Computed values

compound & case & functional & remark & Bader charge of F with the core hole (hole charge included) [e] & adsorbate Bader electron gain in the core-hole state (overstates charge transfer) \\
\hline
aminated (001)-oriented monoclinic HfO$_{2}$ with surface densities of 3.8 nm⁻² for bridging NH$_{2}$ and 3.8 nm⁻² for bridging OH & F atom (in F5Mo; bonded to Mo; F-Mo 1.87 Å) of reacted MoF6 (split into F5Mo (on O) and F (on Hf)), coverage 0.95 per nm² & r2SCAN on r2SCAN+rVV10 geometries & the surface is metastable, as it has a lower form; other products may be lower; less sure, as electrons probably drifted into a level that the hole pulls down & 0.05 & 0.39 \\